Q: What does DFT (LDA) give for In2Ga2SeS3 (Fmm2, orthorhombic) (remark: doubtful: it includes the strain energy of another functional's geometry)?
A: The ΔE_f is -0.54 eV per atom.

Task: estimate the hybrid DFT (HSE06) result for Ag replacing Sn (site 1 of 2) in MgPbSnS3 (P3m1, trigonal) (1 out of 8).
Answer: calculated largest spacing between adjacent energy levels near the Fermi level 0.654 eV and calculated ε(lowest unoccupied) − ε(highest occupied) 0.000 eV

Q: What does hybrid DFT (HSE06) give for TaNb2Mo2W6 (Cm)?
A: The calculated bandgap is 0.00 eV.

Task: estimate the DFT-PBEsol result for Cu2HgSiSSe3(010) surface (Cm, monoclinic) (12.0 Å thick film).
Answer: electron affinity 4.74 eV

Q: What does hybrid DFT (HSE06) give for FeCoPd4Ni10 (C2/m, monoclinic)?
A: The calculated bandgap is 0.00 eV.

Task: estimate the DFT-PBEsol result for the (001) surface of Pt6Ni5Zn (Immm) (11.4 Å film).
Answer: work function φ 5.38 eV

Task: estimate the DFT (r2SCAN) result for Fe3Ga (I4/mmm, tetragonal) (remark: doubtful: it relaxed to a cell whose proportions differ from the given one's by over 8%).
Answer: calculated bandgap 0.00 eV

Q: What does GAM give for LaZnAsN(11-20) surface (P63mc, hexagonal) (8.0 Å thick film) (remark: doubtful: it includes the strain energy of another functional's geometry)?
A: The specific surface energy is 0.54 J/m².